First-principles data

We ran r2SCAN on hexagonal Hf2TaC2N in P6_3mc and found that its average volume per atom is 11.7 Å³/atom.
We ran G0W0 from HSE06 with spin-orbit coupling on rhombohedral GeSb2Po2Te2 in R-3m (start: HSE06) and found that its G0W0 class margin is 0.21 eV, its E_inv (G0W0, negative for inverted bands) is -0.21 eV and its lasting inversion energy E_inv at the G_0W_0 level is -0.21 eV.
We ran r2SCAN on cubic MgTi3B in Pm-3m and found that its average volume per atom is 16.5 Å³/atom.
When tetragonal ZnSiBi2 in I-42d (spin-unpolarized) is calculated with r²SCAN+rVV10, the crystallographic density D_x is 7.05 g cm⁻³, the cohesive energy per atom is 2.68 eV/atom and the DOS at the Fermi level is 0.01 per eV per atom.